r²SCAN predicts that Au₂In₃Ga₉ in Immm has a field gradient Vzz (Au) of 14.0 ×10²¹ V/m², a field gradient's asymmetry (Au) of 0.15, a quadrupole coupling size (Au) of 185 MHz and a highest NQR line (Au) of 93.0 MHz.